Within optB86b-vdW, Reuss's bound, as under hydrostatic pressure, 2H-tin disulfide [P-3m1] is found to have a bulk elastic modulus of 25 GPa. Experimentally, it has a bulk modulus of 27.9 GPa.